Q: What does r2SCAN+SOC give for hafnium pentatelluride (Cmcm, orthorhombic) (remark: The undoped crystal's own electrons and holes change the coefficient by 10 μV/K or more up to 10¹⁹ per cm³ at 300 K, up to 10²⁰ at 600 K and up to 10²⁰ at 900 K, and the second set's often at heavier doping and lower temperature too. Those values, of which some even have their sign reversed, hang on the overlap, and on giving electrons and holes the same relaxation time. r2SCAN can close a real gap. HSE06 gives these bands a gap of 0.06 eV)?
A: The undoped conductivity over relaxation time (600 K) is 11 ×10¹⁸ per Ω m s and the undoped conductivity over relaxation time (900 K) is 23 ×10¹⁸ per Ω m s.

Task: estimate the r2SCAN+rVV10 result for Rb₂Pt₃S₄ (Fmmm, orthorhombic).
Answer: rms displacement along one axis at 298 K (Rb) 0.160 Å, rms displacement along one axis at 298 K (Pt) 0.117 Å and rms displacement along one axis at 298 K (S) 0.127 Å

Task: estimate the r2SCAN meta-GGA result for Ba₃Pd₂Au₂Ge₄ (Immm, orthorhombic).
Answer: quadrupole coupling size (Au) 533 MHz and highest NQR line (Au) 268 MHz

Task: estimate the HSE06+SOC result for Sr₃Mo₂N₆ (Imm2, orthorhombic).
Answer: undoped conductivity over relaxation time (a, 900 K) 0.00013 ×10¹⁸ per Ω m s and undoped conductivity over relaxation time (c, 900 K) 3.9e-05 ×10¹⁸ per Ω m s